First-principles data

Y5Pt2Bi (I4/mcm) by DFT-r2SCAN → number of interstitial electrons per formula unit 0.15
AuSbSe (Pmn21) by r²SCAN+rVV10 → Vzz at the Au nucleus 16.4 ×10²¹ V/m², asymmetry parameter of the electric field gradient at Au 0.07, Au quadrupolar coupling constant CQ (absolute value) 216 MHz, max. NQR freq. (Au) 108 MHz
Cu3(CO3)2(OH)2 (P21/c), for T = 300 K by DFT-r2SCAN → % of heat-carrying phonon scattering from 4ph processes 8, tunnelling contribution as a percentage of thermal conductivity 6
V6PdSn (Pm-3) by r²SCAN with spin–orbit coupling → magnetocrystalline anisotropy energy per unit volume -0.21 MJ/m³, magnetic anisotropy energy (MAE) -0.026 meV per magnetic atom
YCoRu (Imma) by r²SCAN with spin–orbit coupling → magnetocrystalline anisotropy energy per unit volume 0.12 MJ/m³, magnetic anisotropy energy (MAE) 0.039 meV per magnetic atom
Mn2Pd3Au2 (C2/m) by DFT-r2SCAN → Au quadrupolar coupling constant CQ (absolute value) 71.7 MHz, max. NQR freq. (Au) 41.0 MHz
film of PdS(110) [P42/m] on CuRhO2(10-14) [R-3m] by r²SCAN+rVV10 with HSE06 band edges (remark: this method missed its lab check) → VBM of PdS relative to CuRhO2 -0.03 eV
HfZrPtCu (Amm2) by DFT-r2SCAN → Vzz at the Pt nucleus 31.7 ×10²¹ V/m², asymmetry parameter of the electric field gradient at Pt 0.07
Na2LuMoO4(PO4) (Ibca), Nb on the Mo site (NbMo), at the defect's most favorable μ limit by r²SCAN with HSE06 band edges → formation energy in the +2 charge state with the Fermi level at the valence band maximum -0.76 eV, formation energy in the 0 charge state with the Fermi level at the valence band maximum 2.00 eV, formation energy in the -1 charge state with the Fermi level at the valence band maximum 4.10 eV
Zr4PtGa (P4/mcc) by DFT-r2SCAN → Zr 4d PDOS at EF (states/eV/Zr atom) 0.96, Pt 5d PDOS at EF (states/eV/Pt atom) 0.17, Ga 4s PDOS at EF (states/eV/Ga atom) 0.022, Ga 4p PDOS at EF (states/eV/Ga atom) 0.35
Rb2MgPaS4 (P2/m) by r²SCAN+rVV10 → formation enthalpy -1.71 eV per atom
Sr2AuIn2 (Amm2) by DFT-r2SCAN → Vzz at the Au nucleus 37.6 ×10²¹ V/m², asymmetry parameter of the electric field gradient at Au 0.21, Au quadrupolar coupling constant CQ (absolute value) 497 MHz, max. NQR freq. (Au) 250 MHz
CaTi2O5 (Pbam) by GW (G0W0 from r²SCAN) → calculated Eg 4.46 eV
TaVRh2 (P4/mmm) by r²SCAN with spin–orbit coupling → magnetocrystalline anisotropy energy per unit volume 0.28 MJ/m³, magnetic anisotropy energy (MAE) 0.10 meV per magnetic atom
La4CuO7 (C2/m) by r²SCAN shifted to the HSE06 gap → Abbe coefficient 12
Sr3GeO5 (P4/ncc), Sr self-interstitial (Sr_i) by r²SCAN with HSE06 band edges (remark: further charges may be stable) → Huang–Rhys factor S (lower bound, hole capture, q = 0) 26.8
Li(110)/VC(110) interface by r²SCAN+rVV10 → work of separation 2.67 J m⁻², adhesion energy Wad (capped at twice the metal's surface energy) 1.10 J m⁻², contact angle 0 deg
Zr2Pt2Au (P4/mbm), Mössbauer signal from 197Au nuclei by DFT-r2SCAN → quadrupole splitting ΔEQ of Au 2.47 mm/s, Vzz at the Au nucleus 23.3 ×10²¹ V/m², asymmetry parameter of the electric field gradient at Au 0.00
Hf4VN4 (I4/m) by r²SCAN with spin–orbit coupling → orbital moment μL of Hf for spins parallel to the c axis -0.024 μ_B, Hf orbital magnetic moment (spin quantization axis along a) -0.011 μ_B, V orbital magnetic moment (spin quantization axis along a) 0.015 μ_B
Sn2P2Se6 (tin selenohypodiphosphate) (P21/c) by MS2 → formation enthalpy -0.24 eV per atom
L1₁-ordered PtCu, neutral Pt vacancy (VPt), at the Pt-rich extreme by DFT-r2SCAN (remark: ends as Cu on Pt's site beside a vacancy of Cu) → total moment difference (final − initial) 0.0 μ_B
Ba2FeRuO6 (Fm-3m) by DFT-r2SCAN → Curie–Weiss temperature -325 K
InPO4(011) [Cmcm]/HfO2(010) [Pbca] junction by r²SCAN+rVV10 → interface dipole Δ 0.89 eV
Ac2Br5 (P21/m) by r²SCAN+rVV10 → V/N 34.6 A^3/atom
Sr6NiPd (P-31c) by DFT-r2SCAN → asymmetry parameter of the electric field gradient at Sr 0.24, Vzz at the Ni nucleus -0.04 ×10²¹ V/m², asymmetry parameter of the electric field gradient at Ni 0.00
CoIr5Al6 (Cmmm) by r²SCAN with spin–orbit coupling → Co orbital magnetic moment (spin quantization axis along b) 0.020 μ_B, Co orbital magnetic moment (spin quantization axis along a) 0.021 μ_B
Y2IrAu (P4/mmm), Mössbauer signal from 197Au nuclei by DFT-r2SCAN → quadrupole splitting ΔEQ of Au 0.12 mm/s
BaYCuTe2S (Cmcm) by r²SCAN with spin–orbit coupling (remark: The undoped crystal's own electrons and holes change the coefficient by 10 μV/K or more up to 10¹⁹ per cm³ at 900 K, and the second set's often at heavier doping and lower temperature too. Those values hang on the gap, and on giving electrons and holes the same relaxation time. r2SCAN usually makes a gap too narrow. HSE06 gives these bands a gap of 1.06 eV) → thermopower S (undoped, a direction, 300 K) -56 μV/K, intrinsic b-axis thermopower at 300 K -51 μV/K
HfGa2 (I41/amd), hole carriers by HSE06 with spin–orbit coupling → max. power factor/τ (T = 300 K) 1.0 ×10¹⁰ W/(m K² s), max. power factor/τ (T = 600 K) 2.2 ×10¹⁰ W/(m K² s)
Cs2La10Os2Br17 (C2/m) by r²SCAN+rVV10 → calculated lowest direct bandgap 0.35 eV, calculated band gap including spin-orbit coupling 0.32 eV
Na3MnPu2Se6 (C2/m) by DFT-HSE06 → calculated Eg 0.52 eV
Ag2Sc2SnS6 (C2/m) by DFT-r2SCAN → ∂Eg/∂p -343 meV/GPa, calculated slope of Eg versus the natural logarithm of volume 5.42 eV, K 15.8 GPa